{"formula": "VNb2C3", "sg": "P-3m1", "xc": "WC", "DOS within ~0.2 eV of E_F [states/eV per atom]": 0.426}
{"formula": "NbTi2Si2", "sg": "P4/mbm", "xc": "HSE12s+SOC", "DOS within ~0.2 eV of E_F [states/eV per atom]": 0.359}